Calculated properties

* bare W(110), reaction benzaldehyde → C7H5O* + H* (by C-H scission), 1.13 nm² cell, gas at 10 Pa: transition-state theory on optB88-vdW//r2SCAN+rVV10 (remark: r2SCAN+rVV10 missed its lab check on sticking probabilities; a lower path may exist; assumes that the H is carried off) log10 of the site-normalised net rate (s⁻¹) at 150 °C, parallel reactions not considered 4.4, log10 of the site-normalised net rate (s⁻¹) at 250 °C, parallel reactions not considered 4.3, log10 of the site-normalised net rate (s⁻¹) at 350 °C, parallel reactions not considered 4.3, log10 of the site-normalised net rate (s⁻¹) at 450 °C, parallel reactions not considered 4.3
* substitutional Mn_Hf defect at the (010) 180° domain wall of Pca2_1 Hf₀.₅Zr₀.₅O₂, Pbca-like DW, reversed tetragonal mode, in-register polar layers, c-layered cations, q = 0, defect at nonpolar parent position (0, 0, 0), ADW = 53 Å² per defect: r2SCAN+rVV10 (remark: not checked against measurements) binding energy between defect and domain wall, Eb > 0 for attraction -0.001 eV, abs(E_domain 1 − E_domain 2) of the defect 0.001 eV
* the gas-phase dissociative ionization e⁻ + CoS → Co + S⁺ + 2 e⁻: CCSD(T)//ωB97X-D3(BJ) (remark: not checked against measurements) thermochemical threshold Eth(0 K) 14.07 eV
* silicon nitride (Si₃N₄), Si recoil, one simulation in a β-Si₃N₄-type supercell of 182 atoms at 0 K, atom bound to 4 N atoms given 35.7 eV of kinetic energy in the [0.23 0.03 -0.26 1] direction, 60° off the direction of a bonded atom, along a line passing 1.2 Å from the N atom 3.4 Å further on: HSE06 on r2SCAN geometries (remark: not checked against measurements) excess potential energy ΔE_pot over the pristine lattice at the trajectory's highest-energy snapshot 28.88 eV
* SiOCH model surface of methylated a-SiO₂ (2.8 Si-CH₃/nm², 1.4 OH/nm²), reaction O-H* + SiCl4 → O-SiCl3* + HCl, 1.45 nm² supercell, gas pressure 10 Pa: transition-state theory on ωB97M-V//r2SCAN+rVV10 (remark: not checked against measurements; one patch of a glass that a learned potential made; the slab may have a lower form) kB T² d ln k_des/dT for the gaseous product at 250 °C 0.17 eV, log10[k_des(product) (s⁻¹)] at 250 °C 12.1
* zinc-blende SiGe in F4̄3m, Oᵢ-P_Ge associate, ordered alloy, ground-state structure in each charge state: r²SCAN (remark: not checked against measurements) (+/-) CTL above the VBM 0.70 eV, dε(+1/-1)/dP, referenced to the VBM -23 meV/GPa, shift per unit pressure of the (+1/-1) trap depth measured from the conduction band edge, EC − ET 6 meV/GPa
* isolated AlN(101̄0) slab of 6 cation planes built from the P6_3mc wurtzite phase, 2×1 slab, coverage of 2 H₂O per 31 Å² on each face: r2SCAN+rVV10 (remark: not checked against measurements; sensitive to the arrangement of H; the k-mesh can miss a band edge) mean electron affinity χ of the two faces, referenced to the bulk conduction band minimum 2.15 eV
* reaction Mo(N(CH3)2)4* → Mo(N(CH3)2)3* + N(CH3)2* on Si-terminated tetragonal MoSi2(112): r2SCAN+rVV10//rev-vdW-DF2 (remark: this method puts whole depositions too far uphill) ΔE of reaction with adsorbates at infinite separation -4.15 eV